Computed values

According to PW91, LaPt5 in P6/mmm (+1.5% biaxial strain in the (0001) plane) (remark: doubtful) has a density of states within about 0.2 eV of the Fermi level of 0.641 states/eV per atom.
According to PBE+D3, BiSbO4 in P-4m2 has a density of states within about 0.2 eV of the Fermi level of 0.251 states/eV per atom.
At the PBEsol level, SnMgAs₂ in Ima2 shows a density of states within about 0.2 eV of the Fermi level of 0.432 states/eV per atom.
According to r2SCAN, ZrCu in Pm-3m (-1.5% biaxial strain in the (001) plane) has a density of states within about 0.2 eV of the Fermi level of 1.365 states/eV per atom, a mean Fermi velocity of 2.959 10⁵ m/s and a mean in-plane stress, positive in tension of -0.835 GPa.